First-principles data

We ran r²SCAN on the CsCl-type NiAl Σ3 (111)[1-10] symmetric tilt boundary with Si replacing Ni (1.76 solute atoms/nm²) and found that its minimum Si-Ni distance is 2.20 Å, its minimum Si-Al distance is 2.53 Å, its Bader-analysis charge state of the silicon solute (negative = electrons gained) is -1.32 e and its expansion normal to the boundary relative to the clean boundary is 0.05 Å.
We ran r²SCAN on substitutional Si (Ni site) at the (110) twin boundary of NiSi in the MnP structure (2.94 solute atoms/nm²) and found that its minimum Si-Ni distance is 2.35 Å, its minimum Si–Si separation is 2.42 Å, its Bader-analysis charge state of the silicon solute (negative = electrons gained) is 0.04 e and its expansion normal to the boundary relative to the clean boundary is 0.12 Å.